Calculated properties

[SevenNet-0 (machine-learned potential)] RuCo₃ [P-3m1, #164]: enthalpy of formation = 0.11 eV/atom
[DFT (r2SCAN)] coesite (SiO2) [C2/c], Yb substituting for Si (site 1 of 2), 1 in 8: unit-cell parameter a = 7.706 angstrom, unit-cell parameter b = 12.71 angstrom, c lattice constant = 7.674 angstrom, doped-site bond distance d_avg, averaged over the 4 nearest neighbours = 2.065 angstrom, change in average atomic volume = 12.32 %
[hybrid DFT (HSE06)] GeSi₅ (010) surface [P2₁/m, #11], 3.9 Å film, hydrogen-capped: theoretical bandgap energy = 2.84 eV
[DFT (r2SCAN)] La2FeAlO6 [I4/m], (100) surface, 8.1 Å film (remark: not the ground state): magnetic moment per atom = 0.50 μ_B/atom
[PET-OMat-S (machine-learned potential)] CsBiSTe (11-20) surface [R3m, #160], 6.5 Å film: surface formation energy = 0.22 J/m^2
[DFT (PBEsol)] ScAgTl2F6 [I4/m], Hg substituting for Tl, 1 in 6 (remark: doubtful: the moment doesn't fit the electron count, so bands are partly filled on this k-mesh): net magnetic moment of the simulation cell (spin only) = 0.889 μ_B, largest local magnetic moment (spin contribution) = 0.359 μ_B
[hybrid DFT (HSE06)] NiAuSnSb (11-20) surface [P3m1, #156], 10.3 Å film: theoretical bandgap energy = 0.00 eV
[DFT (PBEsol)] Sc₃Au₂CuZn₃ (10-10) surface [P-62m, #189], 18.2 Å film: vacuum work function = 3.73 eV
[DFT (PBEsol)] CaMgGe [Pnma], As substituting for Ge, 1 in 8: ΔE_sub = -0.70 eV
[Stillinger-Weber (force field)] HgZn₄STe₄ [I-4, #82]: atomic volume = 27.5 Å³ per atom
[DFT (r2SCAN)] Mg₄Pd₃Au [R-3m, #166], neutral palladium-on-gold antisite (Pd_Au), 32-atom cell: DOS within ~0.4 eV of EF = 0.338 states/eV per atom
[r2SCAN+rVV10] Sn₂S₃Te [P1, #1], neutral oxygen interstitial defect (Oᵢ), 24-atom cell: DOS within ~0.4 eV of EF = 0.151 states/eV per atom
[DFT (PBEsol)] V₂ZrCrN₄ [Pmmm, #47] (remark: doubtful): enthalpy of formation = -1.12 eV/atom
[r2SCAN+D3(BJ)] SnAu₂F₈ [P-1, #2], free-standing 2D crystal, 2 layers: ionisation energy = 9.24 eV
[DFT (r2SCAN)] Sc₂TiAs₃ (110) surface [I4/mmm, #139], 8.0 Å film: vacuum work function = 3.91 eV
[HISS] ZrNi6Si4 [P-6m2], Ga substituting for Si (6-fold site), 1 in 12: DOS within ~0.4 eV of EF = 0.342 states/eV per atom
[HISS] Mg4ZnNi3O8 [P-6m2]: theoretical bandgap energy = 3.73 eV
[optPBE-vdW] YIn₂Sc₃Pd₆ [Immm, #71]: DOS within ~0.4 eV of EF = 0.596 states/eV per atom
[r2SCAN+SOC] La₃Pd₂CuAl₃ (10-10) surface [P-62m, #189], 6.3 Å film (remark: doubtful: it includes the strain energy of another functional's geometry): surface formation energy = 1.13 J/m^2
[DFT (PBEsol)] La₃P₂ (11-20) surface [R-3m, #166], 8.3 Å film: vacuum work function = 2.79 eV
[DFT (PBEsol)] cubic BP (110) surface, 14.4 Å film: ionisation energy = 5.50 eV
[hybrid DFT (HSE06)] Sr₂Ag₂ZrS₅ [C2/m, #12]: theoretical lowest direct bandgap = 1.503 eV
[DFT (r2SCAN)] Ca4IrO6 [R-3c], La substituting for Ca (8-fold site), 1 in 16: net magnetic moment of the simulation cell (spin only) = 3 μ_B, largest local magnetic moment (spin contribution) = 0.440 μ_B
[hybrid DFT (HSE06)] In₃GaAs₂Sb₂ [Pmm2, #25], tellurium-on-antimony substitution (Te_Sb), 1 in 8: theoretical occupied-unoccupied gap = 0.000 eV
[hybrid DFT (HSE06)] CsBi₂F₇ (100) surface [Cmmm, #65], 10.9 Å film: theoretical bandgap energy = 4.83 eV
[hybrid DFT (HSE06)] Sc₈FeCu₂ (110) surface [C2/m, #12], 4.5 Å film: DOS within ~0.2 eV of EF = 0.800 states/eV per atom
[PET-OMat-S (machine-learned potential)] AgGeSeS2 [C2/m], sheet, 1 layer (remark: doubtful: it includes the strain energy of another functional's geometry): enthalpy of formation = -0.15 eV/atom
[hybrid DFT (HSE06)] GeSH₂ [Cm, #8], neutral sulfur-on-germanium antisite (S_Ge), 36-atom cell: theoretical occupied-unoccupied gap = 1.233 eV, net magnetic moment of the simulation cell (spin only) = 2 μ_B, largest local magnetic moment (spin contribution) = 0.508 μ_B
[DFT (LDA)] ScI3, Y substituting for Sc in a sheet, 1 in 8 (remark: doubtful: it includes the strain energy of another functional's geometry): ΔE_sub = -0.53 eV
[DFT (PBEsol)] Ba2UMnS4O2 [I4/mmm]: highest Γ-point phonon frequency of the simulation cell = 692.5 1/cm, largest local magnetic moment (spin contribution) = 3.857 μ_B
[vdW-DF2] VMo₂ (010) surface [Cmcm, #63], 6.5 Å film: vacuum work function = 4.87 eV
[MACE-MPA-0 (machine-learned potential)] Ta6OsRu [C2/m]: elastic Debye temperature θD = 296.5 K